DFT results

| Compound | Space group | Functional | Theoretical largest gap near EF [eV] | Theoretical E_LUMO − E_HOMO [eV] |
|---|---|---|---|---|
| CsAlTe2 | C2 | HSE06 hybrid DFT | 2.965 | 2.965 |
| NaHSe | Ama2 | DSH | 5.484 | 5.484 |